crystal  case  method  remark  transition level below conduction band (+1/-1) [eV]
one F atom replacing one O atom in a-InGaZnO4 at a reduced density of 4.75 g/cm³  at an O site with original In–O bond lengths of 2.11, 2.14 and 2.26 Å  HSE06  a learned potential made the glass; not checked against measurements; one site in one model  -0.24